the reaction C2* → 2 C* on Al-terminated D023-ZrAl3(110) was studied in harmonic transition-state theory on r2SCAN+rVV10//rev-vdW-DF2 (remark: the same calculation in rev-vdW-DF2 missed its lab check on barriers), where its log₁₀ of the forward rate constant k_f (s⁻¹) at 200 °C equals -4.9, its log₁₀ of the forward rate constant k_f (s⁻¹) at 300 °C equals -1.8, its log₁₀ of the forward rate constant k_f (s⁻¹) at 400 °C equals 0.4 and its log10 of the backward rate constant in site⁻¹ s⁻¹ at 300 °C and unit coverages equals 0.1.

An O atom (bonded to 1 In, 1 Ga and 1 Zn; 3.95 Å from the defect) at an O vacancy (charge +2; the missing O was bonded to 1 In, 1 Ga and 1 Zn; nearest metals Zn at 1.9 Å, In at 2.2 Å, Zn at 2.5 Å, Ga at 3.1 Å and Zn at 3.4 Å) in a-InGaZnO4 (cooling rate 270 K/ps) was studied in DFT (r2SCAN) (remark: such values missed their lab check; a learned potential made the glass; includes a lasting rearrangement of the glass), where its ¹⁷O quadrupolar coupling constant C_Q equals 5.13 MHz and its quadrupolar asymmetry parameter η_Q equals 0.34.

Within HSE06 + one-dimensional multiphonon theory, Al on Si's site next to a vacancy of Si in 4H-SiC in P63mc (on the hexagonal site of Si and the quasi-cubic site of Si, net spin 2 μB at charge -1 and 3 μB at charge -2) (remark: the same atoms are lower as another defect; the spin is unsure; may be a broken-symmetry spin state; the pair isn't bound at some charges; other routes probably dominate; depends on where the coupling is taken; such values missed their lab check badly, and real capture can be far faster) is found to have a direct nonradiative multiphonon hole capture cross section at T = 300 K, initial charge state -2 of 2e-24 cm², a direct nonradiative multiphonon hole capture cross section at T = 150 K, initial charge state -2 of 2e-24 cm², a direct nonradiative multiphonon hole capture cross section at T = 450 K, initial charge state -2 of 4.1e-24 cm², a hole capture coefficient C_p at 300 K by direct multiphonon capture, initial charge state -2 of 1.8e-17 cm³/s and an apparent activation energy E_σ for hole capture at charge -2, from the cross-section near 300 K of 0.03 eV.

a regular Si-O bond near the interface of HfSiO4 on Si(001) (0.1 Å into the Si from interface 1, the upper (001) face of Si against HfSiO4, total charge 0, reaction: Si-O + H2 → Si-H + H-O) was studied in RPBE (remark: one path at one site in one model; not checked against measurements), where its energy of the initial state with respect to the neutral site plus free H2 equals 0.52 eV, its transition-state energy relative to the isolated neutral site and gas-phase H2 equals 2.65 eV and its E_FS − E(site⁰) − E(H2, gas) equals 1.62 eV.

A cobalt dopant on a titanium site in tetragonal strontium titanium trioxide in I4/mcm, no. 140 (total spin moment of 1 μB in the 0 charge state and 2 μB in the -1 charge state, with a metastable structure in the -1 charge state) was studied in DFT (r2SCAN) (remark: the spin is unsure; a lower electronic state was found; the carrier changes its orbital on the way; depends on the cell's size; may include a distortion of the host itself; such barriers missed their lab check, and real ones can be far lower), where its electron capture barrier from Marcus theory (initial charge state 0) equals 0.01 eV, its classical thermal barrier for hole capture from the 1D configuration-coordinate model, starting charge state -1 equals 0.02 eV and its non-radiative hole-capture barrier by Marcus theory, starting from charge state -1 equals 0.01 eV.

Within ωB97M-V/SMD//B3LYP-D4, TS2 for Ti–O bond cleavage of Ti(OH)3–OSi(OH)3 by H3PO4 in water, a cluster model of titanium silicate (3 further explicit waters, etchant at 1 mol/L, a path on which the metal first binds the new group; at this point: Ti-O forms) is found to have a WBI of the Ti–O bond to the leaving group of 1.02, an IAO net charge q(Ti) of the central atom of 1.53 e, an intrinsic atomic orbital (IAO) charge of the departing oxygen of -0.84 e and a forming-bond Ti–O Wiberg index of 0.04.

The band of the bend of OH bonded to two Hf (the 4th highest in wavenumber of 4 such; one mode per cell) at the reacting site after the step O-H* + RuCp2 → O-Ru(C5H5)* + CpH on hydroxylated m-HfO2(-111) (2.3 terminal OH and 2.3 μ-OH per nm²) (cell area 1.3 nm²) was studied in rev-vdW-DF2 (remark: such values missed their lab check in r2SCAN+rVV10; the product may have lower forms), where its vibrational frequency in the harmonic approximation equals 720 cm^-1.

Within PBEsol on r2SCAN+rVV10 geometries, a polar Pca2_1 HfO2(001) slab between the (110) faces of two tungsten electrodes shorted together (8 cation planes thick, bcc W strained to fit the film, abrupt single-domain model, polarization counted from cubic fluorite, with 1/2 O removed for each outermost cation at its top interface, polarized away from the top interface) (remark: the same calculation in HSE06 missed its lab check) is found to have a Φ_n (P pointing away from the interface) of 1.58 eV, a Schottky barrier for electrons Φ_Bn (P toward the contact) of 2.09 eV, a hole barrier height for polarization directed away from the interface of 2.83 eV and a p-type SBH (polarization into the interface) of 2.32 eV.

Within DFT (r2SCAN), Ru in place of Ti at the coincidence-lattice heterointerface of C54 TiSi2(001) and Si-terminated 3C-SiC(111) (solute coverage of one atom per 0.59 nm², surface unit cells matched 3:7, relative rotation 10.7°, 1.6% and 1% strain on SiC, a < b < c setting) (remark: not checked against measurements; an idealized interface, with no sites tried inside the SiC; includes a transfer of charge that parted faces wouldn't have) is found to have a surface segregation energy from a substitutional site in bulk TiSi2 to the SiC fracture surface (negative if favorable) of 1.61 eV.

the transfer of one chlorine atom from SiH3Cl* to the surface, leaving SiH3*, on NiSi(111) (Ni/Si-terminated, 8.6 preadsorbed CO/nm²) (surface cell area 1.16 nm²) was studied in harmonic transition-state theory on r2SCAN+rVV10//rev-vdW-DF2 (remark: the same calculation in rev-vdW-DF2 missed its lab check on clean surfaces' barriers; the surface itself rearranges; the layer rearranges into a higher form than its reference, and a lower one may exist; the barrier may be too high, as the path starts above the reactants' lowest state), where its log10 of the backward rate constant in site⁻¹ s⁻¹ at 300 °C and unit coverages equals -10.1.

A silver dopant on a silicon site in zircon (ZrSiO4) was studied in DD-RSH-CAM, where its r_min(Ag–O), charge state q = -1 equals 1.85 angstrom, its Ag displacement from the ideal lattice site, charge state -1 equals 0.59 angstrom, its r_min(Ag–O), charge state q = -2 equals 1.92 angstrom, its Ag displacement from the ideal lattice site, charge state -2 equals 0.62 angstrom, its r_min(Ag–O), charge state q = -3 equals 1.99 angstrom and its Ag displacement from the ideal lattice site, charge state -3 equals 0.83 angstrom.

the reaction SiH4* → SiH3* + H* on Mo(110) precovered with 1.7 acac per nm² (1.75 nm² cell, acac: acetylacetonate) was studied in harmonic transition-state theory on RPBE//rev-vdW-DF2 (remark: the layer rearranges into a higher form than its reference, and a lower one may exist; an adsorbed state may be short-lived; it may split as it lands; the search may have missed a lower arrangement of the layer; no saddle, as the path falls straight to the products), where its log₁₀ of the forward rate constant k_f (s⁻¹) at 200 °C equals 13.0, its log₁₀ of the forward rate constant k_f (s⁻¹) at 300 °C equals 13.0 and its log₁₀ of the forward rate constant k_f (s⁻¹) at 400 °C equals 13.0.

Within PBE0-D3(BJ)//ωB97X-D3(BJ), the gas-phase dissociative ionization e⁻ + GeH3(NMe2) → GeH3 + NMe2⁺ (rearranged) + 2 e⁻ (remark: not checked against measurements) is found to have a thermodynamic threshold energy at 0 K of 8.76 eV.

Within DFT (r2SCAN), an O atom (bonded to 4 Zn; 3.19 Å from the defect) at an O vacancy holding one H (charge -1; as H on metal; the missing O was bonded to 2 In and 2 Zn; nearest metals Zn at 2.0 Å, In at 2.0 Å, Zn at 2.2 Å, In at 2.4 Å and Zn at 3.1 Å) in amorphous phase of In-Ga-Zn-O with 5:1:6 cation stoichiometry (remark: not checked against measurements; a learned potential made the glass; it may ionize in a larger cell; metals trap two of the electrons, and in HSE06 such forms are almost never as stable as charge +1; without the cell's charged background, about 0.2 eV higher per unit of positive charge; with the core hole its sign may differ) is found to have a ΔE_B(O 1s, initial state) with respect to the pristine-film O average of -0.16 eV and an initial-state O 1s core-level binding energy shift relative to the same atom in the defect-free structure of -0.11 eV.

An O atom (in C4H10AlO3; bonded to 2 O) of the adsorbed product of the step O-AlEt2* + O3 → O-AlEt(CH2CH2-OOOH)* (earlier: AlEt3 monomer binds at O-H and loses Et as C2H6) on hydroxylated α-Al2O3(0001) slab carrying 15.3 bridging OH groups per square nanometer of surface (at a coverage of 0.73/nm²) was studied in HSE06 ΔSCF on r2SCAN+rVV10 geometries (remark: its lab check passed, but had no case like this; the product may have lower forms; less sure, as electrons probably drifted into a level that the hole pulls down), where its BE(O 1s) relative to E_vac of the surface prior to adsorption (single-line experimental calibration) equals 539.34 eV and its XPS chemical shift of O 1s from the substrate component equals 5.19 eV.

Within r2SCAN+rVV10, Ga on Sn's site beside a vacancy of S in free-standing monolayer 1T-SnS2 (remark: not checked against measurements) is found to have a formation energy when neutral (from solid Ga, α-Sn and α-S) of 1.50 eV.

Within r2SCAN on r2SCAN+rVV10 geometries, a Zn atom (in C2H5Zn; bonded to C, and to 2 O of the surface) of the adsorbed product of the step O-H* + ZnEt2 → O-ZnEt* + C2H6 on hydroxylated rutile SnO2(110), 4.7 OH_t and 4.7 OH_b per nm² (at a coverage of 0.78/nm²) (remark: the product may have lower forms) is found to have an initial-state Bader charge of Zn (no core hole) of 1.02 e, a Bader charge on Zn in the core-hole state, including the charge of the hole of 1.59 e and a screening electrons gained by the adsorbate with the core hole (Bader count, which overstates charge transfer) of 0.24.

Si3Ge (P-4m2) containing 1.5×10²¹ Tl atoms/cm³ in place of 4.17% of the Si atoms (ordered alloy host, neutral dopants in a periodic supercell, site with 2 Si and 2 Ge neighbors, lattice fixed at undoped r2SCAN values, C_2v site, without spin-orbit coupling) was studied in HSE06 on r2SCAN geometries (remark: not checked against measurements; another form is close in energy, and other methods may prefer it; the band is ill-defined at some k-points), where its unfolded-band spectral weight at k_F equals 63 %, its site-projected band weight on Tl (Fermi surface) equals 12 % and its projection of the pristine host band onto the atom the dopant replaces, at the Fermi surface equals 2.8 %.

Within DFT (r2SCAN), C on Si's site next to Pt on Si's site in diamond cubic Si in Fd-3m (net spin 0 μB at charge 0 and 1 μB at charge -1) (remark: such values missed their lab check) is found to have a spectral width of the emission at T = 0 K (h⁺ capture, initial q = -1) of 0.10 eV.

the aqueous half-reaction [GeF2(OH)4]²⁻ + 2 H⁺ + 2 e⁻ ⇌ [GeOF2]²⁻ + 3 H2O was studied in r2SCAN-D4/SMD//B3LYP-D4 with no outer waters (remark: the same calculation in ωB97M-V/SMD missed its lab check; the method's mean absolute error on like measurements is 0.26 V), where its E° vs SHE equals -0.55 V.

the vapor-phase ligand metathesis of Zr(C2H5)Cl3 with Zn(C2H5)2 giving Zr(C2H5)2Cl2 and Zn(C2H5)Cl was studied in ωB97M-V on a saddle from the learned potential OrbMol-v2 (remark: not checked against measurements; DFT didn't confirm this saddle), where its electronic energy of the singlet transition state relative to the separated reactants equals -22.9 kJ mol⁻¹.

An N atom (in C7H14HfN3; bonded to H, N and Hf; accepting an H bond from O, donating an H bond to O) of the adsorbed product of the step O-Hf(C5H5)(NMe2)2* + N2H4 → O-Hf(C5H5)(NMe2)(NHNH2)* + HNMe2 (earlier: HfCp(NMe2)3 binds at O-H and loses NMe2 as HNMe2) on α-cristobalite SiO2(101) surface with 4.9 single silanol groups per nm² (at a coverage of 0.61/nm²) was studied in r2SCAN+rVV10 (remark: the product may have lower forms), where its interatomic distance between bonded N and H atoms equals 1.02 angstrom, its N-N bond distance equals 1.44 angstrom, its interatomic distance between bonded N and Hf atoms equals 2.07 angstrom, its accepted H-bond length (H···acceptor, O donor) equals 1.69 angstrom, its d(H···O) of the donated H-bond equals 2.15 angstrom and its height above the topmost non-hydrogen atom of the adsorbate-free surface equals 1.2 angstrom.

Within DFT (r2SCAN), vacancy-mediated migration of potassium in titanium(III) nitride (TiN) in Fm-3m, no. 225 (on the Ti sublattice, in a pair with one Ti vacancy) is found to have a Bader charge of K in the lowest-energy configuration of 0.59 e, a m_K, lowest-energy state of 0 μB, a relaxation volume Ω_rel of the lowest-energy state of 6.8 Å³ and a shortest K-N distance in the lowest-energy state of 2.31 angstrom.

Within DFT-PBEsol, Si diffusion along the coincidence interface of Ru(0001) with Ti-terminated TiN(111) (matched at 16:13 surface cells, rotated by 13.9°, TiN strained by 0.3% and 0.3%) (remark: the same calculation in r2SCAN missed its lab check; an idealized interface) is found to have a migration energy of the Si–vacancy pair on Ru sites along [2-1-10] of 2.14 eV and a migration energy of the Si–vacancy pair on Ru sites along [01-10] of 2.14 eV.